Simulation summary

Pb3SnS2Se2 (space group Pmm2), +0.5% uniaxial strain along [100] by HSE06 hybrid DFT -> longest distance from Pb to its first shell of neighbours 3.182 Å
Rb<sub>2</sub>SnBr<sub>2</sub>I<sub>2</sub> (space group I4/mmm, no. 139) by DFT (PBEsol) -> bulk modulus 15 GPa